Computed values

Calculations on a ZrSSe monolayer on a GaSe monolayer in AbbA CbA stacking, with ZrSSe ordered Se-Zr-S from the bottom (stacking written from the bottom layer up, anion sites capitalized, lattice mismatch fully accommodated by strain) with r²SCAN+rVV10 (remark: not checked against measurements) yield an energy relative to AbbA BaC stacking of -12.82 meV per unit cell, an interlayer spacing between the facing atomic planes of 3.160 Å, an electrostatic potential step (vacuum above minus below) of -22.1 mV, an interlayer shear mode of rigid layers of 16.4 cm-1, an interlayer breathing mode of rigid layers of 29.2 cm-1 and an electron transfer from the lower layer to the upper of 2.22 ×10¹² cm⁻².